| Compound | Symmetry | System | Method | Remark | Result |
|---|---|---|---|---|---|
| InAl3As4 | P-43m | interstitial Pt, an ordered alloy | r²SCAN with HSE06 band edges | a lower state may be missing | zero phonon line (electron capture at charge +1) 1.69 eV; relaxation energy (electron capture at charge +1) 0.37 eV; mean phonon energy (electron capture at charge +1) 22 meV; lower bound on the Huang Rhys factor (electron capture at charge +1) 16.7; classical barrier to nonradiative capture (electron capture at charge +1) 1.15 eV; emission width at 300 K (electron capture at charge +1) 0.34 eV |
| cubic Ga₇AlAs₈ | F4̄3m, cubic | C dopant on a Ga site, an ordered alloy, on the 4a site with 4 As neighbours at a mean 2.46 Å | HSE | a charge may not be stable; this method missed its lab check on levels | zero phonon line (hole capture at charge 0) 1.16 eV; relaxation energy (hole capture at charge 0) 0.11 eV; mean phonon energy (hole capture at charge 0) 28 meV; lower bound on the Huang Rhys factor (hole capture at charge 0) 3.8; classical barrier to nonradiative capture (hole capture at charge 0) 2.59 eV; emission peak if radiative (hole capture at charge 0) 1.05 eV |
| monoclinic As2Se3 | P21/c | Sc on As's site, on the 4e site with 3 Se neighbours at a mean 2.42 Å | r²SCAN+rVV10 with HSE06 band edges | - | zero phonon line (hole capture at charge -1) 1.71 eV; relaxation energy (hole capture at charge -1) 0.54 eV; mean phonon energy (hole capture at charge -1) 13 meV; lower bound on the Huang Rhys factor (hole capture at charge -1) 40.7; classical barrier to nonradiative capture (hole capture at charge -1) 0.65 eV; emission width at 300 K (hole capture at charge -1) 0.40 eV |
| luzonite Ga₃AlAs₄ | P4̄3m, cubic | vanadium dopant on an Al site, an ordered alloy | r²SCAN with HSE06 band edges | this method missed its lab check on levels | zero phonon line (hole capture at charge -1) 1.48 eV; relaxation energy (hole capture at charge -1) 0.15 eV; mean phonon energy (hole capture at charge -1) 21 meV; lower bound on the Huang Rhys factor (hole capture at charge -1) 7.1; classical barrier to nonradiative capture (hole capture at charge -1) 2.98 eV; emission width at 300 K (hole capture at charge -1) 0.21 eV |
| zinc blende AlP | - | Pb dopant on an Al site | DD-RSH-CAM | a lower state may be missing; this method missed its lab check on levels | zero phonon line (hole capture at charge 0) 2.11 eV; relaxation energy (hole capture at charge 0) 0.30 eV; mean phonon energy (hole capture at charge 0) 43 meV; lower bound on the Huang Rhys factor (hole capture at charge 0) 6.9; classical barrier to nonradiative capture (hole capture at charge 0) 2.73 eV; emission peak if radiative (hole capture at charge 0) 1.81 eV |
| In3AlAs4 | P-43m | Au on Al's site, an ordered alloy | DD-RSH-CAM | may be too deep; a lower state may be missing | zero phonon line (electron capture at charge 0) 0.67 eV |
| AlAs | - | Re dopant on an Al site | DD-RSH-CAM | - | zero phonon line (electron capture at charge +1) 1.44 eV; relaxation energy (electron capture at charge +1) 0.11 eV; emission peak if radiative (electron capture at charge +1) 1.34 eV; emission width at 300 K (electron capture at charge +1) 0.17 eV |
| paraguanajuatite (Bi₂Se₃) | - | Co in an interstitial position | r²SCAN+rVV10 with HSE06 band edges | a lower state may be missing; this method missed its lab check on levels | zero phonon line (hole capture at charge +1) 0.58 eV; relaxation energy (hole capture at charge +1) 0.40 eV |
| cubic Ga₃AlP₄ | P4̄3m, cubic | Au dopant on a Ga site, an ordered alloy | r²SCAN with HSE06 band edges | - | zero phonon line (hole capture at charge -2) 1.27 eV; relaxation energy (hole capture at charge -2) 0.17 eV; mean phonon energy (hole capture at charge -2) 29 meV; lower bound on the Huang Rhys factor (hole capture at charge -2) 5.9; classical barrier to nonradiative capture (hole capture at charge -2) 1.75 eV; emission width at 300 K (hole capture at charge -2) 0.23 eV |
| HfZrO₄ | P1̄, triclinic | Mn dopant on a Hf site, an ordered alloy | DD-RSH-CAM | this method missed its lab check on levels | zero phonon line (electron capture at charge -1) 3.54 eV; relaxation energy (electron capture at charge -1) 1.69 eV; mean phonon energy (electron capture at charge -1) 74 meV; lower bound on the Huang Rhys factor (electron capture at charge -1) 22.8; classical barrier to nonradiative capture (electron capture at charge -1) 0.51 eV; emission peak if radiative (electron capture at charge -1) 1.85 eV |
| cubic MgZn₇Se₈ | F4̄3m, cubic | As dopant on a Zn site, an ordered alloy, on the 4b site with 4 Se neighbours at a mean 2.47 Å | DD-RSH-CAM | - | zero phonon line (hole capture at charge 0) 2.12 eV; relaxation energy (hole capture at charge 0) 0.86 eV; mean phonon energy (hole capture at charge 0) 14 meV; lower bound on the Huang Rhys factor (hole capture at charge 0) 60.8; classical barrier to nonradiative capture (hole capture at charge 0) 0.46 eV; emission peak if radiative (hole capture at charge 0) 1.26 eV |
| zinc blende CdS | F4̄3m, cubic | Ni in an interstitial position | HSE | a lower state may be missing; this method missed its lab check on levels | zero phonon line (electron capture at charge +2) 1.35 eV; relaxation energy (electron capture at charge +2) 0.49 eV; mean phonon energy (electron capture at charge +2) 23 meV; lower bound on the Huang Rhys factor (electron capture at charge +2) 21.0; classical barrier to nonradiative capture (electron capture at charge +2) 0.38 eV; emission peak if radiative (electron capture at charge +2) 0.86 eV |
| monoclinic YAl₃N₄ | Cm, monoclinic | K dopant on an Y site, an ordered alloy | HSE | - | zero phonon line (electron capture at charge -1) 1.89 eV; relaxation energy (electron capture at charge -1) 0.84 eV; mean phonon energy (electron capture at charge -1) 65 meV; lower bound on the Huang Rhys factor (electron capture at charge -1) 12.8; classical barrier to nonradiative capture (electron capture at charge -1) 0.34 eV; emission peak if radiative (electron capture at charge -1) 1.06 eV |
| cubic BN | F4̄3m, cubic | Si in an interstitial position | HSE | a lower state may be missing; the guest may have taken a host atom's site; this method missed its lab check on levels | zero phonon line (hole capture at charge 0) 3.14 eV; relaxation energy (hole capture at charge 0) 0.93 eV; mean phonon energy (hole capture at charge 0) 124 meV; lower bound on the Huang Rhys factor (hole capture at charge 0) 7.6; classical barrier to nonradiative capture (hole capture at charge 0) 1.31 eV; emission peak if radiative (hole capture at charge 0) 2.21 eV |
| cubic CaF₂ | - | Ag in an interstitial position | r²SCAN with HSE06 band edges | a lower state may be missing; the guest may have taken a host atom's site | zero phonon line (hole capture at charge -1) 7.41 eV; relaxation energy (hole capture at charge -1) 2.19 eV; emission width at 300 K (hole capture at charge -1) 0.83 eV |
| MgZnO2 | Pmc21 | interstitial Co, an ordered alloy | DD-RSH-CAM | a lower state may be missing; this method missed its lab check on levels | zero phonon line (electron capture at charge +3) 4.73 eV; relaxation energy (electron capture at charge +3) 1.18 eV; emission peak if radiative (electron capture at charge +3) 3.55 eV; emission width at 300 K (electron capture at charge +3) 0.73 eV |
| Al8SbAs7 | F-43m | Cl on Sb's site, an ordered alloy | HSE | a charge may not be stable | zero phonon line (hole capture at charge +1) 1.30 eV |
| cubic Mg₃CdTe₄ | P4̄3m, cubic | Mo dopant on a Cd site, an ordered alloy | HSE | - | zero phonon line (electron capture at charge +1) 1.62 eV; relaxation energy (electron capture at charge +1) 0.35 eV; mean phonon energy (electron capture at charge +1) 23 meV; lower bound on the Huang Rhys factor (electron capture at charge +1) 15.4; classical barrier to nonradiative capture (electron capture at charge +1) 1.13 eV; emission peak if radiative (electron capture at charge +1) 1.27 eV |
| tetragonal Al₂SbAs | P4̄m2, tetragonal | N in an interstitial position, an ordered alloy | r²SCAN+rVV10 with HSE06 band edges | a lower state may be missing | zero phonon line (electron capture at charge +1) 0.98 eV; relaxation energy (electron capture at charge +1) 0.40 eV; mean phonon energy (electron capture at charge +1) 25 meV; lower bound on the Huang Rhys factor (electron capture at charge +1) 16.0; classical barrier to nonradiative capture (electron capture at charge +1) 0.21 eV; emission width at 300 K (electron capture at charge +1) 0.35 eV |
| α-As2Te3 | C2/m | Nb on As's site, on the 4i site with 6 Te neighbours at a mean 2.87 Å | r²SCAN+rVV10 with HSE06 band edges | this method missed its lab check on levels | zero phonon line (electron capture at charge +2) 0.40 eV; relaxation energy (electron capture at charge +2) 0.19 eV; mean phonon energy (electron capture at charge +2) 10 meV; lower bound on the Huang Rhys factor (electron capture at charge +2) 20.3; classical barrier to nonradiative capture (electron capture at charge +2) 0.05 eV |
| bixbyite Sc₂O₃ | - | K in an interstitial position | HSE | the carriers may be the host's own; a lower state may be missing; this method missed its lab check on levels | zero phonon line (hole capture at charge 0) 4.90 eV; relaxation energy (hole capture at charge 0) 1.21 eV; mean phonon energy (hole capture at charge 0) 59 meV; lower bound on the Huang Rhys factor (hole capture at charge 0) 20.5; classical barrier to nonradiative capture (hole capture at charge 0) 2.81 eV; emission peak if radiative (hole capture at charge 0) 3.69 eV |
| CdTe | - | Pd dopant on a Cd site | DD-RSH-CAM | - | zero phonon line (electron capture at charge 0) 1.12 eV; relaxation energy (electron capture at charge 0) 0.22 eV; mean phonon energy (electron capture at charge 0) 14 meV; lower bound on the Huang Rhys factor (electron capture at charge 0) 15.3; classical barrier to nonradiative capture (electron capture at charge 0) 0.93 eV; emission peak if radiative (electron capture at charge 0) 0.90 eV |
| MgAl₂O₄ spinel | - | W in an interstitial position | DD-RSH-CAM | a lower state may be missing; this method missed its lab check on levels | zero phonon line (electron capture at charge +4) 5.41 eV; relaxation energy (electron capture at charge +4) 1.28 eV; mean phonon energy (electron capture at charge +4) 94 meV; lower bound on the Huang Rhys factor (electron capture at charge +4) 13.7; classical barrier to nonradiative capture (electron capture at charge +4) 3.33 eV; emission peak if radiative (electron capture at charge +4) 4.13 eV |